At the r2SCAN on HSE06 geometries level, the O<sub>i</sub>-O<sub>i</sub> complex in ferroelectric orthorhombic hafnium oxide (charge -1, spin 1/2, about C1 symmetry, nucleus: Hf with 8 O at 2.03 to 2.29 Å, 4.29 Å from the atom with the most spin) (remark: this charge is never the stable one; the electron may be partly the host's own; the isotropic part lacks core polarization) shows an isotropic hyperfine coupling constant of ¹⁷⁷Hf of 7.44 MHz and a ¹⁷⁷Hf anisotropic hyperfine parameter b (A∥ = a + 2b) of 3.75 MHz.